Calculated properties

| formula | symmetry | system | lab value | method | remark | result |
|---|---|---|---|---|---|---|
| BaTa2V2O11 | R-3m | - | - | r2SCAN with independent particles and HSE06's gap | - | Abbe no. 23.1; spread of the absorption onset energy E_onset between polarisations 0.34 eV; IPA optical dielectric constant 4.01; maximum theoretical power conversion efficiency (PCE) of a solar absorber layer 30 nm thick 0.0 %; α at λ = 589 nm 0.00 per μm |
| Mg4PdCu | I422 | - | - | DFT (r2SCAN) | - | density ρ 4.07 g/cm^3; formation energy with respect to competing phases 9 meV atom⁻¹; cohesive energy 2.79 eV atom⁻¹; total DOS at the Fermi energy 0.41 per eV per atom |
| SrPdHg4 | Cmcm | - | - | DFT (r2SCAN) | - | net magnetization 0.0 μB/atom |
| CaFe2Si2 | I4/mmm | - | - | revTPSS | - | density ρ 4.64 g/cm^3; total DOS at the Fermi energy 0.72 per eV per atom |
| MnFe3Al4 | P4/mmm | double counting: fixed, bands: r2scan, kelvin: 600 | - | r2SCAN+DMFT at 600 K with a fixed double counting | - | sensitivity of the electrical resistivity to a factor-of-ten decrease in the assumed scattering rate 43 %; DMFT-calculated S²/ρ in the PM phase at 600 K 0.5 μW/(cm K²); electronic thermal conductivity κe in the paramagnetic state at 600 K from DMFT 26.5 W m⁻¹ K⁻¹ |
| Ag3Al5 | R3m | - | - | DFT (r2SCAN) | - | net magnetization 0.0 μB/atom |
| alpha-GeS | - | - | - | HSE06, with r2SCAN's spin-orbit correction | - | calculated bandgap of the photodiode absorber 1.68 eV |
| Ta2NiAs | P21/m | - | - | r2SCAN+rVV10, with independent particles | - | film extinction coefficient at 193 nm 2.41; 193 nm refractive index (RI) of the film 2.03 |
| pyrochlore Gd2Ru2O7 | - | gap: own, wavelength: 365, period: 100, width: 30, height: 150 | - | r2SCAN with the gap of VASP's r2SCAN, with independent particles | - | 365 nm refractive index (RI) of the film 2.65; film extinction coefficient at 365 nm 1.06 |
| Fe5Ni2 | I4/mmm | - | - | r2SCAN, with independent particles | - | film extinction coefficient at 365 nm 2.90; 365 nm refractive index (RI) of the film 2.36 |
| Tb2MnC4 | Ibam | - | - | DFT (r2SCAN) | - | V/N 13 A^3/atom |
| V2SnC MAX phase | - | - | - | DFT (r2SCAN) | - | K0 138 GPa |
| Y3Ag2 | P4/mbm | no spin | - | r2SCAN+rVV10 | - | density ρ 6.14 g/cm^3; cohesive energy 4.07 eV atom⁻¹; total DOS at the Fermi energy 0.862 per eV per atom |
| Cu3GaSe4 | I-42m | - | - | DFT (r2SCAN) | - | ΔEf -0.4 eV atom⁻¹ |
| In2TeS4 | I4/m | - | - | hybrid DFT (HSE06) | - | n-type Fermi surface complexity factor Nv*K* from HSE06 3.9; HSE06 electron effective mass along the lightest direction 0.32 m0; HSE06 conduction-band effective mass in the heavy-mass direction 0.34 m0; minimum vertical separation between the two lowest conduction bands near the CBM (HSE06) 0.93 eV; assured Fermi surface complexity factor for electrons from HSE06 3.9; assured HSE06 electron DOS effective mass 0.82 m0 |
| Ho3Pd4Ge4 | Immm | - | - | phonons alone in r2SCAN, at 300 K | - | r2SCAN electron mean free path at 300 K 3.4 nm |
| (10-11) Sr3CrS5 surface | P63/mcm | - | - | DFT (r2SCAN) | perhaps lowered by a distortion | surface energy per unit area 0.7 J m-2 |
| Tm-123 (Ba2TmCu3O7) | - | - | - | DFT-PBEsol | - | ΔEf -1.9 eV atom⁻¹ |
| Li4Cr5Ti3O16 | Cm | - | - | r2SCAN+U | - | ΔEf -2.6 eV atom⁻¹ |
| WNi9Ga2 | P4/mmm | - | - | DFT (r2SCAN) | - | net magnetization 0.0 μB/atom |
| AuSb2 | Pa-3 | - | density = 9.98 g/cm³ (cubic) | DFT (r2SCAN) | - | density ρ 9.58 g/cm^3; formation energy with respect to competing phases -48 meV atom⁻¹; cohesive energy 2.90 eV atom⁻¹; total DOS at the Fermi energy 0.42 per eV per atom |
| ZnAlON | Pmc21 | - | - | DFT (r2SCAN) | - | K0 172 GPa |
| AsTeSe4 | C2/m | - | - | Eliashberg theory (on r2SCAN's linear response, with PBEsol's spin-orbit correction) | relaxed again to an a axis 7% longer than its try's | r2SCAN electronic specific heat coefficient γ, including any spin-orbit correction 11.05 mJ/(mol K²); Tc (anisotropic Eliashberg, r2SCAN, any SOC correction included) 1.6 K; electron-phonon coupling constant λ 0.58; isotropic Migdal–Eliashberg critical temperature 1.3 K |
| Sc4O | I41/amd | - | - | r2SCAN+rVV10 | - | K0 78 GPa |
| TiWNi6 | P-6m2 | - | - | DFT (r2SCAN) | - | V/N 11 A^3/atom |
| CrMnAs2 | Pmn21 | - | - | OFR2 | - | V/N 15 A^3/atom |
| NaMn2Mo2O10H3 | C2/m | - | - | r2SCAN+U | - | net magnetization 0.0 μB/atom |
| MgGe2O5 | Pbam | - | - | hybrid DFT (HSE06) | - | calculated Eg (direct) 4.86 eV; calculated band gap with SOC 4.86 eV; density ρ 5.15 g/cm^3; formation energy with respect to competing phases 65 meV atom⁻¹ |
| ScNbRu2 | Fm-3m | - | - | DFT (r2SCAN) | - | shear modulus of elasticity 100 GPa; elastic modulus 257 GPa |
| CdSn3Nb2O9 | Cm | - | - | HSE06, on the structure from r2SCAN, of the electrons alone, at long wavelengths | - | birefringence Δn calculated with HSE06 0.118; refractive index from the HSE06 hybrid functional 2.217 |
| (100) SrAl2O4 surface | P21/c | - | - | DFT (r2SCAN) | - | surface energy per unit area 1.3 J m-2 |
| R-Nb2O5 | - | - | - | DFT (r2SCAN) | - | K0 159 GPa |